When an O atom (bonded to 3 Ga; 2.76 Å from the defect) at interstitial H (charge -1; as a hydroxyl; nearest metals Ga at 2.4 Å, Ga at 2.4 Å, In at 2.8 Å, Ga at 2.9 Å and Ga at 3.0 Å) in amorphous indium gallium zinc oxide with an atomic ratio of In:Ga:Zn = 1:2:1 is calculated with r2SCAN (remark: not checked against measurements; a learned potential made the glass; it may ionize in a larger cell; metals trap two of the electrons, and in HSE06 such forms are almost never as stable as charge +1; includes a lasting rearrangement of the glass; without the cell's charged background, about 0.2 eV higher per unit of positive charge; with the core hole its sign may differ), the initial-state O 1s core-level binding energy shift relative to the O average in the defect-free film is 0.09 eV and the ΔEB(O 1s, initial state) with respect to the same site in the defect-free cell is 0.14 eV. We ran HSE06 on Y on La's site next to interstitial H in hexagonal La2O3 (P-3m1) (charge 0, spin 1/2, about Cs symmetry, nucleus: H with 6 O at 2.45 to 2.56 Å and 6 La at 2.72 to 2.77 Å, part of the defect and with the most spin) (remark: this charge is never the stable one) and found that its ¹H isotropic hyperfine coupling constant is 1150 MHz, its electron–nuclear dipolar coupling A_dip of ¹H (A∥ = A_iso + 2A_dip) is 2.39 MHz, its net unpaired spin inside the atomic Voronoi polyhedron is 0.651 electrons and its spin-up minus spin-down s occupation in the atom's PAW sphere is 0.308 electrons. We ran HSE06 on a defect pair of Mg on the Hf site and Sc on the Hf site in monoclinic HfO₂ (charge 0, spin 1/2, about C1 symmetry, nucleus: O with 3 Hf at 2.05 to 2.12 Å, 3.26 Å from the atom with the most spin) and found that its ¹⁷O Fermi contact term is -10.1 MHz, its electron–nuclear dipolar coupling constant T for ¹⁷O (A∥ = A_iso + 2T) is -9.15 MHz, its ¹⁷O NQCC is -0.98 MHz, its nuclear quadrupole coupling asymmetry η is 0.52, its net unpaired spin inside the atomic Voronoi polyhedron is 0.051 electrons and its spin-up minus spin-down s occupation in the atom's PAW sphere is 0.002 electrons. We ran r2SCAN on polar orthorhombic (Pca21) ZrO₂ with Ca on 6.25% of the cation sites and Nb on 12.5% of the cation sites (no applied stress, random alloy modelled by one Zr₂₆Nb₄Ca₂O₆₄ SQS, single-domain, axis convention: 1 the longest axis, 3 parallel to P on the fluorite-referenced branch) (remark: not checked against measurements) and found that its d33 is -1.1 pm/V, its d31 is -6.3 pm/V, its d32 is -3.2 pm/V, its d15 is -3.5 pm/V, its d24 is 14.4 pm/V and its effective piezoelectric coefficient d33,f of a clamped film along c is -3.75 pm/V.